{"compound": "scandium aluminate", "space_group": "R32, no. 155", "method": "PBE", "remark": "without LO-TO splitting", "highest-frequency Γ mode without LO–TO splitting [cm-1]": 659}